PW6B95-D3(BJ)//ωB97X-D3(BJ) predicts that the gas-phase ligand exchange SnCl2 + BBr3 → SnBrCl + BBr2Cl (remark: not checked against measurements) has a transition-state enthalpy at 298 K (relative to the separated reactants, singlet path, step 2 of 2) of -33.6 kJ/mol.

PBEsol on r2SCAN+rVV10 geometries predicts that a free-standing (100) slab of polar orthorhombic (Pca21) ZrO₂ with 6 cation layers (spontaneous polarization along c, 1×2 cell, bare surfaces, 1 Zr replaced by Sn per 51 Å² cell, dopants in the outermost cation plane) (remark: not checked against measurements; the doped film is only metastable) has a solution energy (taking up rutile SnO2 and giving off monoclinic ZrO2) of -0.073 eV per Sn and a change on doping in the vacuum-level step (face near the dopants minus far face) of -0.09 eV.

CCSD(T)//ωB97X-D3(BJ) predicts that the gas-phase dissociative electron attachment e⁻ + SnMe3(GeH3) → SnMe2(GeH3)⁻ + CH3 (remark: not checked against measurements) has a thermochemical threshold energy at 0 K of 0.87 eV.

rev-vdW-DF2//r2SCAN+rVV10 gives Hf(NMe2)4 adsorbed on fluorinated anatase TiO2(001), with 4.7 terminal F per nm² (0.78 intact molecules per nm²) (remark: not checked against measurements; the real surface's reconstruction is left out; at best metastable, as a reacted form is lower in r2SCAN+rVV10) an adsorption energy (negative if bound) of -2.37 eV.

HSE06 predicts that Ag on Al's site in rhombohedral LaAlO3 [R-3c] (with the pure elements as reservoirs) (remark: not checked against measurements) has a formation energy with Fermi level in mid gap of 10.32 eV, a most stable charge with Fermi level in mid gap of -1 e, a formation energy with Fermi level at valence band top (charge +2) of 8.56 eV, a formation energy with Fermi level at valence band top (charge +1) of 9.55 eV, a formation energy with Fermi level at valence band top (charge 0) of 10.76 eV and a formation energy with Fermi level at valence band top (charge -1) of 13.06 eV.

r2SCAN with HSE06 band edges gives Bi_P in ordered In₀.₂₅Al₀.₇₅P [P4̄3m] (atomically ordered alloy) a highest stable charge of 1 e and a lowest stable charge of 0.00 e.

r2SCAN+rVV10 predicts that GaMe3 adsorbed on bare TaC(100) (coverage 0.78 per nm², intact) (remark: this method missed its lab check) has an adsorption energy (negative if bound) of -1.66 eV.

LDA predicts that a 5-layer stack of InSe in AbbA BccB AbbA CaaC AbbA stacking (sites labeled bottom to top, uppercase for anions and lowercase for cations) (remark: not checked against measurements) has a mean electrostatic potential at layer 2's atoms minus layer 1's (from the bottom) of 2.8 mV, a mean electrostatic potential at layer 3's atoms minus layer 2's (from the bottom) of 18.5 mV, a mean electrostatic potential at layer 4's atoms minus layer 3's (from the bottom) of 13.4 mV and a mean electrostatic potential at layer 5's atoms minus layer 4's (from the bottom) of -38.6 mV.

r2SCAN+rVV10 gives a 6-atom Zn cluster on Mo(110) (lowest heaped or upright form) a shortest Zn-Zn distance within the cluster of 2.46 Å, a shortest distance to a surface Mo atom of 2.56 Å, a net Bader charge on the cluster of -0.60 e, a net Hirshfeld spin moment on the cluster of 0.0 μB and an adhesion energy against the free cluster frozen in this shape (positive if bound) of 10.18 eV.

r2SCAN on HSE06 geometries predicts that the Al_Si–F_O complex in sinoite (Si₂N₂O) (charge -1, spin 1/2, about C1 symmetry, nucleus: N with 2 Si at 1.69 to 1.70 Å and 1 Al at 1.87 Å, 3.72 Å from the atom with the most spin) (remark: this charge is never the stable one) has a quadrupole coupling eQVzz/h of ¹⁴N of -1.77 MHz and a net spin on the atom (in its Voronoi cell) of 0.041 electrons.

ωB97X-D3(BJ) gives the gas-phase protolysis Nb(N(CH3)2)5 + CH3CH(CH3)OH → Nb(CH3CH(CH3)O)(N(CH3)2)4 + HN(CH3)2 an activation entropy at 298 K and 1 bar (from separated reactants, singlet path) of -215.2 J/(mol K) and a zero-point contribution to the activation enthalpy (from separated reactants, singlet path) of 1.7 kJ/mol.

DD-PBE0 on HSE06 geometries predicts that the Sr_Hf–Cuᵢ complex in monoclinic HfO₂ [P2₁/c] (charge 0, spin 1/2, about C1 symmetry, nucleus: Cu with 4 O at 1.90 to 1.93 Å and 2 Hf at 2.55 Å, part of the defect and with the most spin) (remark: transition-metal guests' couplings missed their lab check; much of the isotropic part may be the PAW potential's error; the orbital term is left out, and may be large) has an isotropic ⁶³Cu hyperfine coupling a of -366 MHz.